DFT results

compound  system  method  remark  principal ²⁹Si hyperfine value (smallest in size) [MHz]  principal ²⁹Si hyperfine value (middle in size) [MHz]  principal ²⁹Si hyperfine value (largest in size) [MHz]
c-silicon  carbon-fluorine pair (C<sub>Si</sub>–F<sub>i</sub>), charge 0, spin 1/2, about Cs symmetry, nucleus: Si with 1 F at 1.75 Å and 3 Si at 2.33 Å, 3.54 Å from the atom with the most spin  HSE06  this charge is never the stable one; probably depends on the cell's size; the isotropic part lacks core polarization  -17.9  -17.9  -21.3